First-principles data

* (110) surface of tungsten, initially bare, with 21.2 hydrogen atoms added per square nanometer, recoil ejection of W from the surface, outward normal recoil of W (10 W-W, 4 W-H surface bonds, depth 1.21 Å below the top atom), cell area 0.85 nm², 0 K: r²SCAN mean tungsten-tungsten bond length to the surface before the kick 2.94 Å, mean length of its W-H bonds to the surface before the kick 1.92 Å, Bader partial charge on the recoil tungsten atom before it is kicked 0.56 e, mean partial charge from Bader analysis on the hydrogen attached to it before momentum transfer -0.32 e, mean partial charge from Bader analysis on the tungsten attached to it before momentum transfer 0.28 e